Computed values

ωB97M-V//ωB97X-D3(BJ) predicts that gaseous Fe(PF3)2⁻ (quartet, anion of: bis(trifluorophosphine)iron) (remark: the doublet is spin-contaminated, so the true gap may differ much) has an electronic energy of the doublet relative to the quartet of 0.32 eV.

DFT-r2SCAN predicts that a Ga atom (bonded to 5 O; 2.75 Å from the defect) at interstitial H (charge -1; as H on metal; nearest metals Ga at 1.6 Å, Zn at 2.1 Å, Ga at 2.7 Å, Ga at 3.1 Å and Ga at 3.2 Å) in amorphous In-Ga-Zn oxide (In:Ga:Zn = 1:2:1) (remark: not checked against measurements; a learned potential made the glass; usually not the lowest form at this charge; includes a lasting rearrangement of the glass; without the cell's charged background, about 0.2 eV higher per unit of positive charge; with the core hole its sign may differ) has an initial-state Ga 1s binding-energy shift (relative to its element's mean in the defect-free film) of 0.11 eV and an initial-state Ga 1s binding-energy shift (relative to the same atom without the defect) of 0.31 eV.

r2SCAN+rVV10 predicts that BCl3 adsorbed on TiN(111), with a full layer of O in the places of the next N, and H on one O in three (coverage 1.08 per nm², intact) (remark: an idealized termination) has a net Bader charge on the adsorbate of 0.10 e and a work function change on adsorption of 1.70 eV.

LAK ΔSCF on r2SCAN geometries gives an In atom (neighbours O at 2.07, 2.08, 2.14, 2.17 and 2.23 Å; nearest metal In at 3.26 Å) in In-Ga-Zn oxide (amorphous, 2:1:2 metal atomic ratio) (melt-quench model no. 2, without defects) (remark: not checked against measurements; a learned potential made the glass) a core-level In 3d binding-energy shift (relative to its element's mean in the defect-free film) of -0.03 eV.

PBEsol on rescaled RPBE geometries gives the C–vacancy complex in Co (space group Fm-3m) (FM, C–Co CN = 5, incl. E$_f$(vacancy), μ_C from CH$_4$ less the released H$_2$) (remark: not checked against measurements) a solution energy (without zero-point energy) of 3.38 eV and a solution energy (with zero-point energy from RPBE) of 2.83 eV.

ωB97M-V//ωB97X-D3(BJ) predicts that the gas-phase ion-pair formation e⁻ + GaMe(OSiMe3) → GaMe⁺ + OSiMe3⁻ + e⁻ (remark: not checked against measurements) has a thermochemical threshold energy at 0 K of 7.93 eV.

transition-state theory on rev-vdW-DF2//r2SCAN+rVV10 predicts that the reaction O-H* + Ru(acac)3 → O-Ru(acac)2* + Hacac (Ru(acac)3 = tris(acetylacetonato)ruthenium) at a full inhibitor layer of (dimethylamino)trimethylsilane (bound by SiMe3(NMe2) + H* → SiC3H9* + C2H7N; 2.8 per nm²) on amorphous SiO2 with 4.1 OH per nm² (1.45 nm² cell, gas at 10 Pa) (remark: not checked against measurements; crowded by its periodic images; from a constrained structure, not a true saddle; one patch of a glass that a learned potential made; the final products' energy is unknown; the slab has a lower form; with estimated vibrations) has a log10 of the net rate per site in s⁻¹, ignoring competing reactions (150 °C) of -44.7, a log10 of the net rate per site in s⁻¹, ignoring competing reactions (250 °C) of -37.1 and a log10 of the net rate per site in s⁻¹, ignoring competing reactions (350 °C) of -32.0.

PBEsol ΔSCF on r2SCAN+rVV10 geometries gives an N atom (bonded to 2 C and Zr; one of 4 alike) of gaseous tetrakis(dimethylamido)zirconium (Zr(NMe2)4) (isolated gas-phase molecule) (remark: its lab check passed, but lacked some of these elements) a core-level N 1s binding energy (from the vacuum level, calibrated to one measured line) of 403.01 eV and a core-level N 1s binding-energy shift (relative to N bonded to 3 H in gaseous NH3) of -2.51 eV.

ωB97M-V//ωB97X-D3(BJ) gives the gas-phase dissociation GeClBr2⁺ → GeClBr⁺ + Br (remark: not checked against measurements) a dissociation energy at 0 K of 2.94 eV.

r2SCAN+rVV10 predicts that H2O adsorbed on a full inhibitor layer of (dimethylamino)trimethylsilane (bound by SiMe3(NMe2) + H* → SiC3H9* + C2H7N; 3.4 per nm²) on amorphous TiO$_2$ surface with an OH density of 4.1 nm⁻² (1.46 nm² supercell) (remark: one patch of a glass that a learned potential made) has a change in the cell's dipole moment on adsorption (positive if its positive end points outward) of -0.09 e Å, a zero-point correction to the adsorption energy of 0.08 eV and a harmonic entropy of adsorption (250 °C, 1 bar) of -126 J/(mol K).

optB88-vdW//r2SCAN+rVV10 predicts that the reaction HfCp(NMe2)3 → C11H22HfN3* + H* (by C-H scission; HfCp(NMe2)3 = (cyclopentadienyl)tris(dimethylamido)hafnium) at a full inhibitor layer of butylphosphonic acid (bound by BuPO3H2 → PC4H10O3* + ½ H2; 5.7 per nm²) on clean (0001) facet of Ru (1.57 nm² supercell) (remark: not checked against measurements; a surface atom is drawn up, over an unknown barrier; from a constrained structure, not a true saddle; the reference layer relaxed to a lower form) has a transition-state energy (relative to the separated reactants) of 7.50 eV, an activation barrier (from the adsorbed state) of 8.37 eV and a shift of the transition-state energy by the inhibitor (inhibited less uninhibited surface, each at its best site) of 9.67 eV.

DFT-PBEsol gives a (001) MgO/BeO superlattice in the rock-salt structure (4 and 2 cation planes in turn, stress-free, space group Pmn21, pseudocubic axes a ≤ b, single domain at 0 K and fixed strain) (remark: not checked against measurements; the rock-salt cell is probably only metastable; r2SCAN+rVV10 misses the rise in permittivity seen in real (Be,Mg)O films) a permittivity between fields of ±1 MV/cm (normal to the layers) of 12.0, a polarization induced by 1 MV/cm (normal to the layers) of 0.97 μC/cm² and an energy density stored at 1 MV/cm (normal to the layers) of 0.49 J/cm³.

ωB97M-V//PBE0-D3(BJ) predicts that gaseous [Mo(OMe)4]2 (remark: spin-contaminated; a ground state's spin is unsure) has an energy of the quintet relative to the singlet of 4.9 kJ/mol.

DD-PBE0 on r2SCAN geometries predicts that an extra Ca atom in fluorosilicate glass (SiOF) with 7% F (charge +2, mean over cells) (remark: not checked against measurements; the glass is a bond-switching model) has a barrier to migrate 10 Å from its lowest site of 0.98 eV.

harmonic transition-state theory on r2SCAN+rVV10//rev-vdW-DF2 gives C$_2$H$_4$* dissociation to 2 CH$_2$* on the Si termination of Mo$_5$Si$_3$(110) (remark: the same calculation in rev-vdW-DF2 missed its lab check on barriers) a log10 of the forward rate constant in s⁻¹ (200 °C) of -3.1, a log10 of the forward rate constant in s⁻¹ (300 °C) of -0.3, a log10 of the forward rate constant in s⁻¹ (400 °C) of 1.6, a log10 of the backward rate constant in s⁻¹ (300 °C, per site at unit coverages) of 1.2 and a log10 of the reaction probability per collision from the gas (300 °C) of -3.4.

r2SCAN-D4//ωB97X-D3(BJ) predicts that the BFCl⁻ + H dissociation channel of electron attachment to an isolated BHFCl molecule (remark: not checked against measurements) has a thermochemical threshold energy at 0 K of 3.18 eV.

harmonic transition-state theory on RPBE//rev-vdW-DF2 predicts that the reaction Rh(cod)(Cp)* → Rh(cyclo[CH2CH2CHCHCH2CHCHCH])(Cp)* + H* on Rh(111) precovered with 7.6 O per nm² (1.57 nm² cell, cod: 1,5-cyclooctadiene) (remark: the layer rearranges into a higher form than its reference, and a lower one may exist; the search may have missed a lower arrangement of the layer; may be too fast, as any rise to the separated fragments isn't counted; the reactant is unbound in this method, so this means little) has a log10 of the forward rate constant in s⁻¹ (200 °C) of 7.5, a log10 of the forward rate constant in s⁻¹ (300 °C) of 8.6 and a log10 of the forward rate constant in s⁻¹ (400 °C) of 9.3.

r2SCAN on HSE06 geometries gives the F$_{\mathrm{O}}$–v$_{\mathrm{Ga}}$ center in beta-Ga$_2$O$_3$ (space group C2/m) (charge +1, spin 3/2, on the Ga site with 4 O at a mean 1.84 Å and the O site with 3 Ga at a mean 1.91 Å, about Cs symmetry, nucleus: Ga with 4 O at 1.82 to 1.87 Å, 1.87 Å from the atom with the most spin, mean of 2 alike) (remark: the ground state is unsure; the isotropic part lacks core polarization; in a test radical the isotropic part was over 25% off the all-electron value) an isotropic ⁶⁹Ga hyperfine coupling a of -34.7 MHz and an axial ⁶⁹Ga hyperfine coupling b (A∥ = a + 2b) of 0.61 MHz.

r2SCAN+rVV10 gives bis(tert-butylimido)bis(dimethylamido)molybdenum adsorbed on a full inhibitor layer of (dimethylamino)trimethylsilane (bound by SiMe3(NMe2) + H* → SiC3H9* + C2H7N; 2.7 per nm²), less one molecule per cell, on amorphous Al$_2$O$_3$ surface with an OH density of 7.2 nm⁻² (1.11 nm² supercell) (remark: not checked against measurements; crowded by its periodic images; one patch of a glass that a learned potential made; the slab has a lower form) a molecular adsorption energy (negative if bound) of -1.11 eV.

optB88-vdW//r2SCAN+rVV10 gives the reaction Ru(tmm)(CO)3 → C7H5O3Ru* + H* (by C-H scission; Ru(tmm)(CO)3 = tricarbonyl(trimethylenemethane)ruthenium) on clean (110) facet of Mo (1.12 nm² supercell) (remark: r2SCAN+rVV10 missed its lab check on barriers; the adsorbed molecule has a nearly broken bond) an activation barrier (from the adsorbed state) of 0.58 eV.

rev-vdW-DF2 gives the reaction Mo(NH3)I* → Mo(NH2)(HI)* on Mo/N-terminated β-Mo2N(001) (remark: this method puts whole depositions too far uphill) a reaction energy (each species adsorbed separately) of 1.40 eV.

DD-PBE0 predicts that O interstitial in amorphous In-Ga-Zn-O (In:Ga:Zn = 3:1:1) (site relaxing to a peroxide at q = 0, first O: d(O–In) = 2.19, 2.24 Å, second O: d(O–Zn) = 2.05 Å, d(O–In) = 2.21, 2.22 Å) (remark: a learned potential made the glass; not checked against measurements, and a related check on crystals missed; a single hole may be bound too weakly; one site in one model) has a transition level below conduction band (0/-1) of 0.66 eV, a transition level below conduction band (-1/-2) of 1.20 eV, a transition level above valence band (0/-1) of 2.35 eV and a transition level above valence band (-1/-2) of 1.80 eV.

B2GP-PLYP-D3(BJ)//ωB97X-D3(BJ) gives the gas-phase dissociation MoPhCl5 → MoCl5 + Ph (remark: not checked against measurements) a bond dissociation energy at 0 K of 1.18 eV.

transition-state theory on optB88-vdW//r2SCAN+rVV10 gives the reaction O-H* + Si(nPr)(OMe)3 → O-Si(nPr)(OMe)2* + MeOH (Si(nPr)(OMe)3 = trimethoxy(propyl)silane) on amorphous HfO$_2$ surface with an OH density of 6.7 nm⁻² (at a gas pressure of 10 Pa, in a 1.19 nm² simulation cell) (remark: r2SCAN+rVV10 missed its lab check on sticking probabilities; one patch of a glass that a learned potential made) a Arrhenius activation energy of the reaction from the adsorbed state (250 °C) of 0.69 eV, a log10 of the rate constant of the reaction from the adsorbed state in s⁻¹ (250 °C) of 4.3 and a log10 of the reaction probability per collision (250 °C) of -2.4.